Calculated properties

Compound & Space group & Theory & Remark & Bi$_{2}$InSe$_{4}$Cl–Bi$_{2}$InTe$_{4}$Cl mixing energy (C2/m endmembers as reference) [meV per atom] \\
\hline
Bi2 Cl1 In1 Se1 Te3 & Cm & r2SCAN & doubtful: the cell and its end members may not have kept one structure & 2.490 \\